DFT results

- NaYTl2Cl6 (R-3), (11-20) surface, 11.3 Å film: HSE06 hybrid DFT calculated smallest direct gap 4.802 eV
- MgCd3Zn2S6, (10-10) film, about 12 Å thick ({11-20} on the underlying hexagonal axes), with Te for the outermost S: HSEsol calculated smallest direct gap 3.050 eV
- LiTlCl4 (C2/m): rVV10 calculated smallest direct gap 1.596 eV
- CsAuTe2Se (No. 15), (100) slab, thickness t = 9.7 Å: EV93 calculated smallest direct gap 0.651 eV
- La2PtSe (No. 194), (11-20) slab, thickness t = 6.2 Å: HSE06 hybrid DFT calculated smallest direct gap 0.349 eV
- Hf3SSe2Te3 (No. 146), 2D sheet, 1L nanosheet: r2SCAN+D3(BJ) calculated smallest direct gap 0.955 eV
- RhAsS (No. 29): TASK calculated smallest direct gap 1.961 eV
- NbS2Br2 (C2/m): r2SCAN+D3(BJ) calculated smallest direct gap 1.640 eV
- ordered MgS0.2Te0.8 (No. 119), (100) slab, thickness t = 6.7 Å: DFT (PBEsol) (remark: doubtful: the cells may differ in a second way, such as a distortion that only some of them made, so their differences needn't come from the stated change) calculated smallest direct gap 2.107 eV
- SnGeBi2Se5 (No. 8), (010) slab, thickness t = 8.7 Å: HSE06 hybrid DFT calculated smallest direct gap 0.828 eV
- Ga2Se5 (No. 12), 2D sheet, thickness of 2 layers: rev-vdW-DF2 calculated smallest direct gap 1.443 eV
- Sn2InSbSe5 (Cmc21): rVV10 calculated smallest direct gap 0.961 eV